{"formula": "CdZn2S3", "sg": "Cc", "xc": "G0W0@r2SCAN (with r2SCAN's spin-orbit coupling added)", "calculated G0W0+SOC direct band gap [eV]": 3.13, "calculated Eg,dir − Eg (G0W0+SOC) [eV]": 0.00}
{"formula": "LiBiGe3Te5", "sg": "R3m", "xc": "G0W0@r2SCAN (with r2SCAN's spin-orbit coupling added)", "calculated G0W0+SOC direct band gap [eV]": 0.68, "calculated Eg,dir − Eg (G0W0+SOC) [eV]": 0.15}
{"formula": "MgCdZn2O4", "sg": "I-42m", "xc": "G0W0@r2SCAN (with r2SCAN's spin-orbit coupling added)", "calculated G0W0+SOC direct band gap [eV]": 2.89, "calculated Eg,dir − Eg (G0W0+SOC) [eV]": 0.00}
{"formula": "HgBe2Te3", "sg": "Cc", "xc": "G0W0@r2SCAN (with r2SCAN's spin-orbit coupling added)", "calculated G0W0+SOC direct band gap [eV]": 2.33, "calculated Eg,dir − Eg (G0W0+SOC) [eV]": 0.17}
{"formula": "GaSb-I", "xc": "G0W0@r2SCAN (with r2SCAN's spin-orbit coupling added)", "calculated G0W0+SOC direct band gap [eV]": 0.70, "calculated Eg,dir − Eg (G0W0+SOC) [eV]": 0.00}
{"formula": "Li2Sc2B2TeO10", "sg": "P21/c", "xc": "G0W0@r2SCAN (with r2SCAN's spin-orbit coupling added)", "calculated G0W0+SOC direct band gap [eV]": 6.47, "calculated Eg,dir − Eg (G0W0+SOC) [eV]": 0.17}
{"formula": "Ag2MgSnS4", "sg": "Pc", "xc": "G0W0@r2SCAN (with r2SCAN's spin-orbit coupling added)", "calculated G0W0+SOC direct band gap [eV]": 2.27, "calculated Eg,dir − Eg (G0W0+SOC) [eV]": 0.00}
{"formula": "InGeO3", "sg": "P-31m", "xc": "G0W0@r2SCAN (with r2SCAN's spin-orbit coupling added)", "calculated G0W0+SOC direct band gap [eV]": 3.75, "calculated Eg,dir − Eg (G0W0+SOC) [eV]": 0.25}